HSE06 on r²SCAN+rVV10 geometries gives antipolar orthorhombic Pbca Hf0.5Zr0.5O2 with a silicon cation fraction of 6.25% (in-plane lattice fixed to the polar phase's (001) plane at 0% biaxial strain, most stable orientation of this phase, one Hf15Zr15Si2O64 special quasirandom structure) (remark: not checked against measurements; the monoclinic phase is strongly distorted) an energy relative to the monoclinic film of 78.5 meV per formula unit.
PBEsol gives the polar Pca2₁ phase of ZrO2 with 6.25 cat.% Si (in-plane lattice fixed to the polar phase's (001) plane at +3% biaxial strain, most stable orientation of this phase, one Zr30Si2O64 special quasirandom structure) (remark: not checked against measurements; the best-oriented polar phase is strongly distorted) an energy relative to the monoclinic film of 72.0 meV per formula unit.